Simulation summary

We ran HSEsol on potassium chromite (KCrO₂) (P6₃/mmc) (remark: not the ground state) and found that its highest spin moment of any atom is 2.662 μ_B.
When Zn₂VO₄ (Imma) is calculated with optB88-vdW+U, the highest spin moment of any atom is 1.012 μ_B.
When Cs₂P₂MnSe₆ (P2₁/c) is calculated with LDA, the highest spin moment of any atom is 4.659 μ_B.
When a (001) film of Ni₂PtF₈ (~8 Å thick, indexed on the ordered crystal's axes, outermost F replaced by Cl) is calculated with EV93, the highest spin moment of any atom is 1.706 μ_B.
We ran TASK on Ba₂UCu₂S₅ (C2/m) and found that its highest spin moment of any atom is 2.162 μ_B.
When BFN (Ba₂FeNbO₆) (Fm3̄m) is calculated with r2SCAN (remark: not the ground state), the highest spin moment of any atom is 4.120 μ_B.
When NiIn₂GeO₆ (R3) is calculated with r2SCAN, the highest spin moment of any atom is 1.681 μ_B.
When Li₂MnF₅ (C2/c) is calculated with AM05, the highest spin moment of any atom is 3.552 μ_B.
We ran r2SCAN on Cs₄FeO₃ (P1̄) and found that its highest spin moment of any atom is 3.264 μ_B.
We ran r2SCAN on the (11-20) surface of CsCrSe2 (R-3m) (9.6 Å film) and found that its highest spin moment of any atom is 3.204 μ_B.
When the (010) surface of dysprosium tantalate (DyTaO₄) (P2/c) (d_slab = 10.9 Å) is calculated with HSE06 (remark: not the ground state), the highest spin moment of any atom is 4.911 μ_B.
When Ag₂CoAlF₇ weberite is calculated with PBEsol, the highest spin moment of any atom is 2.622 μ_B.
When KFeMo₂O₈ (P3̄m1) is calculated with HSE06, the highest spin moment of any atom is 4.218 μ_B.
We ran r2SCAN on Sr₃IrO₆ (P2₁/c) (remark: not the ground state) and found that its highest spin moment of any atom is 1.391 μ_B.
When the (101̄0) surface of cobalt antimonate (CoSb₂O₆) (P3̄1m) (d_slab = 9.0 Å) is calculated with PBEsol (remark: not the ground state), the highest spin moment of any atom is 2.603 μ_B.
When RbCrVCl₆(112̄0) surface (P312) (d_slab = 12.4 Å) is calculated with r²SCAN+rVV10, the highest spin moment of any atom is 3.167 μ_B.